First-principles data

Crystal & System & Functional & H-Cl distance at the transition state (a bond that the reaction forms) [Å] & Si-Si distance at the transition state (a bond that the reaction forms) [Å] & Si-H distance at the transition state (a bond that the reaction breaks) [Å] & Si-Cl distance at the transition state (a bond that the reaction breaks) [Å] & Lower bound on the transition state's imaginary frequency [cm-1] \\
\hline
Si(110) with a monolayer of hydrogen (one H bound to each top Si) & reaction Si-H* + Si2Cl6 → Si-Si(SiCl3)Cl2* + HCl (ligand exchange on a hydrogen-ended surface; SiCl3 = trichlorosilyl), 1.25 nm² cell & r2SCAN+rVV10 & 1.73 & 2.66 & 1.81 & 2.60 & 709 \\